## SnZnO2 (space group Pm), at 1 GPa
DFT-LDA results
theoretical band gap: 0.4 eV

## GaAlNSb (space group Pmm2)
revPBE results
density of states within about 0.2 eV of the Fermi level: 0.312 states/eV per atom
mean Fermi velocity: 7.486 10⁵ m/s

## WMoTe₄ (space group Pmma, orthorhombic)
optB88-vdW results
hole mass (harmonic mean over directions): 1.277 m_e
shear modulus (Hill average): 23.56 GPa
Young's modulus (Hill average): 58.44 GPa
Poisson's ratio (Hill average): 0.240

## MgZnAsCl (space group P3m1, trigonal), at 3 GPa
LAK results
volume: 23 Å³/atom

## SiGeN₂O (space group P2₁, monoclinic)
GLLB-SC results
mean electron mass: 0.44 m_e

## AlInO₃ (space group R3c, rhombohedral), -1.5% uniaxial strain along [11-20]
MACE-MPA-0 (machine-learned potential) results
lowest optical phonon at the zone centre (negative if imaginary): 140.6 cm⁻¹

## wurtzite indium nitride, -0.75% biaxial strain in the (0001) plane
PBE+D3(BJ) results
energy relative to the unstrained cell: 1.228 meV/atom
mean in-plane stress, positive in tension: -1.681 GPa

## MnAu2 (space group I4/mmm)
GGA-PBE results
lattice constant a: 3.400 Å
lattice constant c: 8.760 Å
density: 14.72 g/cm³
mean distance to the nearest neighbour: 2.785 Å
shortest distance from Mn to its first shell of neighbours: 2.785 Å
longest distance from Mn to its first shell of neighbours: 2.974 Å
measured: a = 3.359, c = 8.746 Å (C11b), density = 15.33 g/cm³ (body-centred tetragonal, powder, Debye-Scherrer X-ray diffraction)